crystal & symmetry & system & theory & result \\
\hline
GaAs & F-43m & Y on Ga's site at the coherent twin boundary on (111), a rotation twin, charge 0 & r2SCAN (VASP) & Bader charge of Y (on the site nearest the fault plane) 1.8 e; shortest Y-As distance (on the site nearest the fault plane) 2.711 Å; displacement of Y off its site (on the site nearest the fault plane) 0.03 Å; Bader charge of Y (far from the fault) 1.8 e; shortest Y-As distance (far from the fault) 2.715 Å; displacement of Y off its site (far from the fault) 0.02 Å \\
PdSi & #62 & Si interstitial, displacing one Pd atom from its lattice site & DFT-r2SCAN & relaxation volume (192-site supercell) 21.2 Å³; distance from the defect atom to the nearest Si atom 2.32 Å; Bader charge of the Si defect atom 0.27 e \\